{"compound": "Sr₂Cu₃", "space_group": "Cmcm, no. 63", "method": "r2SCAN", "nearest neighbours (Cu–Cu) [Å]": 2.44, "nearest neighbours (Sr–Cu) [Å]": 3.13}
{"compound": "RaGdAgSe₃", "space_group": "Cmcm, no. 63", "method": "r2SCAN+rVV10 shifted to the HSE06 gap", "refractive index at long wavelengths": 2.56, "electronic permittivity": 6.54, "refractive index at 589 nm": 2.76, "birefringence at long wavelengths": 0.066, "birefringence at 589 nm": 0.095, "onset of direct absorption at 1 per μm [eV]": 2.65}